Formula, Space group, System, Functional, Remark, E_form [eV]
Sn3GeO8, Cm, "neutral Ge interstitial, 36-atom cell, from the pure elements", rVV10, doubtful: it includes the strain energy of another functional's geometry, 0.1
trigonal Ti₆CN, P-31c, "V_C (q = 0), vs. pure elements, 48 atoms/cell", r2SCAN meta-GGA, -, 2.2